| Formula | Space group | Case | Functional | Remark | Result |
|---|---|---|---|---|---|
| zinc-blende Ge$_{0.5}$Si$_{0.5}$ | - | Ni at an interstitial site (Ni$_\text{i}$), ordered cell, neutral defect density 1e20 cm⁻³ | r²SCAN + T-matrix and Boltzmann transport | this method missed its lab check; the real, disordered material conducts heat much less well; rough, as an atom is too loosely held to be harmonic | lattice thermal conductivity at 200 K 76.8 W/(m K); lattice thermal conductivity at 400 K 44.0 W/(m K); lattice thermal conductivity at 600 K 32.8 W/(m K) |
| wet chemical oxidation of the Si-Si bond in silicon (cluster model SiH$_{2}$(OH)-SiH$_{3}$) by aqueous HO$_{2}$⁻ | - | 3 more waters included explicitly, 1 mol dm⁻³ etchant, oxidation proceeds stepwise | ωB97M-V/SMD//B3LYP-D4 | this method missed its lab check; the change with temperature is unreliable | Gibbs energy barrier at 80 °C (largest rise from the reactants or any minimum reached first) 28.5 kJ/mol; log10 of the Eyring rate per bond in s⁻¹ (80 °C, 1 mol/L of etchant) 8.7 |
| am-SiO$_{2}$ with a surface concentration of 4.1 Si-CH$_{3}$ moieties per nm² | - | Si atom (in a molecule with no bond to the surface; bonded to 3 O and C) of intact adsorbed Si(nPr)(OMe)3, adsorption density 0.69 nm⁻² | r²SCAN+rVV10 | one small patch, and a learned potential made the glass | shortest bond length Si-O 1.63 Å; longest bond length Si-O 1.64 Å; bond length Si-C 1.85 Å; height above the adsorbate-free surface's top heavy atom 1.1 Å |
| amorphous SiO$_{2}$ with one OH group per six Si atoms (Si$_{36}$O$_{75}$H$_{6}$ model) | - | one triplet O2 molecule, energetically preferred site in one glass model, centered 2.9 Å from the nearest atom of the unperturbed network, closest approach O–H at 2.89 Å | r²SCAN+rVV10 | not checked against measurements; the glass is a bond-switching model; the search can miss sites where the gas takes an electron or reacts | solution energy (from the free gas, negative if bound) -0.31 eV; zero-point correction to the solution energy 0.02 eV |
| bare RuO2(110) | - | full inhibitor layer of aniline (bound by aniline → C6H6N* + H*), 1.18 nm² cell, 1.7 molecules per nm² | r²SCAN+rVV10 | another form of the layer is likelier | mean length of the N-Ru bonds to the surface 2.03 Å; mean length of the C-Ru bonds to the surface 2.45 Å; mean Bader charge of a molecule's largest adsorbed fragment -0.24 e; change in the cell's dipole moment from the uninhibited surface (positive if its positive end points outward) 0.72 e Å |
| Se-doped InP (F-43m, 7.3×10²⁰ cm⁻³, 3.7% of P sites substituted) | - | periodically arranged neutral impurities, cell dimensions from r2SCAN+rVV10 for the undoped crystal, no spin-orbit interaction | HSE06 on r²SCAN geometries | not checked against measurements | Fermi level above the conduction band edge (undoped host with as many electrons in rigid bands) 1.006 eV; density of states at the Fermi level (undoped host with as many electrons in rigid bands) 4.7e+21 per eV per cm³ |
| amorphous InGaZnO4 of low density (5.24 g/cm³) | - | Ga atom (neighbours O at 1.79, 1.81, 1.85 and 1.86 Å; nearest metal In at 2.88 Å), defect-free, quenched sample 6 | r²SCAN ΔSCF | not checked against measurements; a learned potential made the glass | core-level Ga 2p binding-energy shift (relative to its element's mean in the defect-free film) -0.32 eV |
| Al-terminated NiAl(100) slab with Cl substituted at one Al site 5.7 Å below the surface | - | - | rev-vdW-DF2 | - | height of Cl above the clean surface's top atoms -5.66 Å; displacement of Cl from the lattice site 0.25 Å; distance from Cl to the nearest Ni 2.46 Å; distance from Cl to the nearest Al 2.71 Å; Bader charge of Cl -0.63 e; largest displacement of a host atom 0.17 Å |
| gaseous MoCp(CO)3⁺ | - | cation of: tricarbonyl(cyclopentadienyl)molybdenum | ωB97M-V//ωB97X-D3(BJ) | - | ground-state spin multiplicity 1 |
| HNMe2 adsorbed on hydroxylated hexagonal La2O3(0001), with 10.0 OH per nm² | - | adsorbed without dissociation, 0.83/nm² | ωB97M-V//r²SCAN+rVV10 | not checked against measurements; one of several forms of this termination; the surface is metastable, as it has a lower form; a bond of the surface opens | adsorption energy (negative if bound) -0.82 eV |
| dissociation of CH$_{2}$* into CH* and H* on the Si-terminated CoSi$_{2}$(111) surface precovered with 16.1 Si atoms/nm² | - | in-plane cell area 1.12 nm² | RPBE//rev-vdW-DF2 | not checked against measurements | reaction energy (each species adsorbed separately) 0.70 eV |
| amorphous Al2O3 with 7.2 F per nm² | - | surface F atom (bonded to 2 Al; 1.3 Å below the surface's top heavy atom; one of 2 alike) | PBEsol ΔSCF on r²SCAN+rVV10 geometries | its lab check passed, but had no case like this; one small patch, and a learned potential made the glass; the surface is metastable, as it has a lower form | core-level F 1s binding energy (from the vacuum level, calibrated to one measured line) 693.23 eV |
| beta-silicon nitride | P6$_{3}$/m, hexagonal | N vacancy (VN), N site, CN = 3 (Si), d$_{avg}$ = 1.73 Å, M = 1 μB (q = +2), 0 μB (q = +1) | r²SCAN | one charge is never the lowest (negative U); one charge would lose its carrier to a band; such energies were too low in their lab check | vertical emission energy if radiative (electron capture at charge +2) 3.96 eV; vertical photoionization energy (hole release from charge +2) 1.03 eV |
| the reaction Mo((CH3)3CN)2(C2H5)Cl* + H* → Mo((CH3)3CN)2Cl* + C2H6* on Mo(110) | - | - | rev-vdW-DF2 | the barrier may be far too high, as the path may not begin at the reactant's lowest pose | Mo-C distance in the transition state (breaking bond) 2.32 Å; C-H distance in the transition state (forming bond) 1.58 Å; magnitude of the transition state's imaginary frequency (rigid slab) 881 cm-1; net Bader charge on the adsorbate in the transition state -1.72 e; zero-point correction to the forward barrier -0.03 eV |
| amorphous In-Zn oxide (In:Zn = 2:1) | - | In atom (bonded to 5 O at 2.12 to 2.21 Å), defect-free, quenched sample 2 | r²SCAN | such values missed their lab check, which had only other elements; a learned potential made the glass | quadrupole coupling C_Q of ¹¹⁵In 268 MHz; field-gradient asymmetry η 0.05 |
| zinc-blende GaAs | - | substitutional Br impurity at the As site | HSE06 | not converged with the cell's size; spin-orbit coupling matters here, and is left out | transition level above valence band (+2/+1) 1.32 eV; transition level below conduction band (+2/+1) 0.04 eV |
| 4H-silicon carbide | - | Ge substitutional on C (GeC), 4H, C(h) site, neutral defects at 1×10²⁰ cm⁻³, 300 K, RTA | HSE06 (partly with r²SCAN force constants) + T-matrix and Boltzmann transport | the same calculation in r2SCAN missed its lab check | phonon frequency (below which 50% of the heat is carried) 2.6 THz; phonon mean free path (below which 50% of the heat is carried) 1700 nm |
| 2H-molybdenum disulfide | - | Re substitutional on Mo (ReMo), chemical potentials referenced to the elemental phases | HSE06 | a hybrid suits this metal reservoir poorly; not checked against measurements | formation energy with Fermi level in mid gap 1.66 eV; most stable charge with Fermi level in mid gap 1 e; formation energy with Fermi level at valence band top (charge +1) 0.94 eV; formation energy with Fermi level at valence band top (charge 0) 1.87 eV |
| one Ne atom on free-standing monolayer h-BN with a ten-atom hole (two fused rings) whose 8 rim atoms each carry one H | - | the relaxed defect's two sides differ, and one is called the upper | RPBE-D3(0) on r²SCAN+rVV10 geometries | r2SCAN+rVV10 missed its lab check on the few such cases measured; partly strain, at r2SCAN+rVV10's lattice constant | barrier to pass through the sheet from its physisorption well on the upper side 0.038 eV |
| bare Ru(0001) slab | - | reaction butanal → C4H7O* + H* (by C-H scission), A = 1.01 nm² per cell | r²SCAN+rVV10 | - | C-H distance at the transition state (a bond that the reaction breaks) 1.49 Å; lower bound on the transition state's imaginary frequency 839 cm-1; zero-point correction to the transition-state energy (relative to the separated reactants) -0.19 eV |
| Cl impurity at the Σ9 (114)[1$\bar{1}$0] symmetric tilt grain boundary in face-centered cubic Ir | - | one segregated atom for every 1.25 nm² of boundary | r²SCAN | only its sign was checked against measurements; the parted cell's thin grains changed as it relaxed | Rice-Wang change in the work of separation per solute atom (negative if embrittling) (solute left where the cleavage finds it) -2.79 eV; change in the work of separation per area (solute left where the cleavage finds it) -0.36 J/m² |
| K interstitial in a-ZrSiO$_{4}$ | - | +1 charge state, Fermi level at the middle of the gap, averaged over supercells using the most stable site in each | HSE06 on r²SCAN geometries | not checked against measurements; a learned potential made the glass | solution energy (against a free K atom) -3.91 eV |
| gaseous Mo(CO)4(PF3)⁺ | - | doublet, cation of: tetracarbonyl(trifluorophosphine)molybdenum | ωB97X-D3(BJ) | - | largest C-Mo-P angle 179 degrees |
| an isolated pair of neutral Cl and Ti atoms | - | lowest electronic state found, relative to the separate atoms | scalar-relativistic MP2 | not checked against measurements | interaction energy (0.5 Å apart) 821.2 eV; interaction energy (0.6 Å apart) 492.5 eV; interaction energy (0.7 Å apart) 310.9 eV; interaction energy (0.8 Å apart) 190.4 eV; interaction energy (0.9 Å apart) 115.5 eV; interaction energy (1 Å apart) 72.31 eV |